Calculated properties

Within r2SCAN+rVV10, the Gd2O3(110) [Ia-3]/CsN3(112) [I4/mcm] interface is found to have a work of separation per unit area of 0.680 J/m2, a minimum distance across the interface d_min of 2.50 Å and a dipole-induced potential shift at the interface of 0.889 eV. Within r2SCAN+rVV10, R-3m NaErS2(10-14) on F-43m GaAs(110), fit 2 is found to have a work of separation per unit area of 0.532 J/m2, a minimum distance across the interface d_min of 2.48 Å and a dipole-induced potential shift at the interface of -0.963 eV. Fm-3m NaCl(110) on Cmce BaSiN2(010) was studied in r2SCAN+rVV10, where its work of separation per unit area equals 0.388 J/m2, its minimum distance across the interface d_min equals 2.66 Å and its dipole-induced potential shift at the interface equals 1.29 eV. Within r2SCAN+rVV10, the Pt(100) [Fm-3m]/HfH2(101) [I4/mmm] interface is found to have a work of separation per unit area of 4.86 J/m2, a minimum distance across the interface d_min of 2.61 Å and a V_CPD of 2.10 eV. P-4m2 InGaP2(100) [zincblende (110)] on Fd-3m Lu2Ti2O7(110) was studied in r2SCAN+rVV10, where its work of separation per unit area equals 0.422 J/m2, its minimum distance across the interface d_min equals 1.63 Å and its dipole-induced potential shift at the interface equals 0.0576 eV. Cmcm LaRh(010) on Fm-3m TiC(100) was studied in r2SCAN+rVV10, where its work of separation per unit area equals 2.11 J/m2, its minimum distance across the interface d_min equals 2.04 Å and its V_CPD equals -1.71 eV. Within r2SCAN+rVV10, Pm-3m CsBr(110) on P63/mmc WSe2(0001) is found to have a work of separation per unit area of 0.251 J/m2, a minimum distance across the interface d_min of 3.66 Å and a dipole-induced potential shift at the interface of -0.197 eV. Within r2SCAN+rVV10, the MgB2(10-11) [P6/mmm]/Cu(110) [Fm-3m] interface, fit 2 is found to have a work of separation per unit area of 2.57 J/m2, a minimum distance across the interface d_min of 1.96 Å and a V_CPD of -0.939 eV.